DFT-PBE gives NbVK2S6 (P4/m, tetragonal) (at 6 GPa) a density of states within about 0.2 eV of the Fermi level of 0.392 states/eV per atom.
DFT-PBE gives TaNb2WCo8 (R3m) (spins alternating (11-20) planes) a volume of 12 Å³ per atom.
DFT-PBEsol gives Co2PtCu4 (R3m) (-1.2% biaxial strain in the (0001) plane) a lattice constant a of 2.547 Å, a lattice constant c of 43.65 Å, a density of 11.52 g/cm³, a mean distance to the nearest neighbour of 2.506 Å, a shortest distance from Co to its first shell of neighbours of 2.491 Å and a longest distance from Co to its first shell of neighbours of 2.613 Å.
In experiments on Ta0.5Hf0.5C (alloy, rock salt, Fm-3m), the density is 13.6 g/cm³ (X-ray diffraction). DFT-PBEsol gives TaHfC2 (R-3m, rhombohedral) a lattice constant a of 3.196 Å, a lattice constant c of 31.32 Å, a density of 13.79 g/cm³ and a mean distance to the nearest neighbour of 2.250 Å.
LAK predicts that ZnSiO3 (Cm, monoclinic) has a calculated smallest direct gap of 1.798 eV.
DFT (LDA) gives HfSSe (P3m1, trigonal) a volume of 22 Å³ per atom.
optB88-vdW predicts that HfTe2 (P-3m1, trigonal) has a volume of 32 Å³ per atom.
PBE+D3(BJ) gives InSb3Se3Te3 (Cm, monoclinic) a formation energy of -0.2 eV per atom.